{"compound": "cubic Mg4Ir7Sb6", "space_group": "Im-3m", "system": "Ir-193 Mossbauer data", "method": "DFT (r2SCAN)", "⟨δ⟩ relative to Ir metal [mm/s]": -1.28}
{"compound": "monoclinic La6Ir3Ag", "space_group": "P21/m", "system": "Ir-193 Mossbauer data", "method": "DFT (r2SCAN)", "⟨δ⟩ relative to Ir metal [mm/s]": 3.51}
{"compound": "monoclinic TaRh2Ir8", "space_group": "C2/m", "system": "Ir-193 Mossbauer data", "method": "DFT (r2SCAN)", "⟨δ⟩ relative to Ir metal [mm/s]": 0.33}
{"compound": "tetragonal Sc2ZrIr9", "space_group": "P4/mmm", "system": "Ir-193 Mossbauer data", "method": "DFT (r2SCAN)", "⟨δ⟩ relative to Ir metal [mm/s]": 0.65}
{"compound": "orthorhombic NbRhIr4", "space_group": "Cmmm", "system": "Ir-193 Mossbauer data", "method": "DFT (r2SCAN)", "⟨δ⟩ relative to Ir metal [mm/s]": 0.43}
{"compound": "hexagonal ScTiIr", "space_group": "P-62m", "system": "Ir-193 Mossbauer data", "method": "DFT (r2SCAN)", "⟨δ⟩ relative to Ir metal [mm/s]": 2.59}
{"compound": "tetragonal Ti4Ir5Zn", "space_group": "P4/mmm", "system": "Ir-193 Mossbauer data", "method": "DFT (r2SCAN)", "⟨δ⟩ relative to Ir metal [mm/s]": 0.93}
{"compound": "orthorhombic WRuIr2", "space_group": "Ama2", "system": "Ir-193 Mossbauer data", "method": "DFT (r2SCAN)", "⟨δ⟩ relative to Ir metal [mm/s]": 0.72}
{"compound": "tetragonal CrMn3Ir12", "space_group": "P4/mmm", "system": "Ir-193 Mossbauer data", "method": "DFT (r2SCAN)", "⟨δ⟩ relative to Ir metal [mm/s]": 0.50}
{"compound": "rhombohedral Sr3LaIr8", "space_group": "R3m", "system": "Ir-193 Mossbauer data", "method": "DFT (r2SCAN)", "⟨δ⟩ relative to Ir metal [mm/s]": 1.19}
{"compound": "La2Ir4InAs3", "space_group": "P-4m2", "system": "193Ir Mössbauer spectrum", "method": "DFT (r2SCAN)", "⟨δ⟩ relative to Ir metal [mm/s]": -0.51}
{"compound": "La2Ir4Ge3P", "space_group": "P-4m2", "system": "193Ir Mössbauer spectrum", "method": "DFT (r2SCAN)", "⟨δ⟩ relative to Ir metal [mm/s]": 0.03}
{"compound": "CeIr5", "space_group": "P6/mmm", "system": "193Ir Mössbauer spectrum", "method": "DFT (r2SCAN)", "⟨δ⟩ relative to Ir metal [mm/s]": 0.90}
{"compound": "tetragonal FeIr3Al2", "space_group": "P4/mmm", "system": "Ir-193 Mossbauer data", "method": "DFT (r2SCAN)", "⟨δ⟩ relative to Ir metal [mm/s]": -0.38}
{"compound": "tetragonal Sc5Ir4Cu", "space_group": "P4/mmm", "system": "Ir-193 Mossbauer data", "method": "DFT (r2SCAN)", "⟨δ⟩ relative to Ir metal [mm/s]": 1.26}
{"compound": "tetragonal La2Ir3PtSi4", "space_group": "P-4m2", "system": "Ir-193 Mossbauer data", "method": "DFT (r2SCAN)", "⟨δ⟩ relative to Ir metal [mm/s]": 0.68}
{"compound": "HfTaIr6", "space_group": "P4/mmm", "system": "193Ir Mössbauer spectrum", "method": "DFT (r2SCAN)", "⟨δ⟩ relative to Ir metal [mm/s]": 0.51}
{"compound": "tetragonal Ti5FeIr4", "space_group": "P4/mmm", "system": "Ir-193 Mossbauer data", "method": "DFT (r2SCAN)", "⟨δ⟩ relative to Ir metal [mm/s]": 1.30}
{"compound": "rhombohedral Sc3Ir4In", "space_group": "R-3m", "system": "Ir-193 Mossbauer data", "method": "DFT (r2SCAN)", "⟨δ⟩ relative to Ir metal [mm/s]": 0.27}
{"compound": "tetragonal Mg2FeIr5B2", "space_group": "P4/mbm", "system": "Ir-193 Mossbauer data", "method": "DFT (r2SCAN)", "⟨δ⟩ relative to Ir metal [mm/s]": -0.18}
{"compound": "HfNbIr6", "space_group": "P4/mmm", "system": "193Ir Mössbauer spectrum", "method": "DFT (r2SCAN)", "⟨δ⟩ relative to Ir metal [mm/s]": 0.57}
{"compound": "LaIr3P", "space_group": "I4mm", "system": "193Ir Mössbauer spectrum", "method": "DFT (r2SCAN)", "⟨δ⟩ relative to Ir metal [mm/s]": 0.27}
{"compound": "rhombohedral La8RhIr4", "space_group": "R-3m", "system": "Ir-193 Mossbauer data", "method": "DFT (r2SCAN)", "⟨δ⟩ relative to Ir metal [mm/s]": 3.59}
{"compound": "orthorhombic La2Ir5Si4", "space_group": "Fmmm", "system": "Ir-193 Mossbauer data", "method": "DFT (r2SCAN)", "⟨δ⟩ relative to Ir metal [mm/s]": 0.12}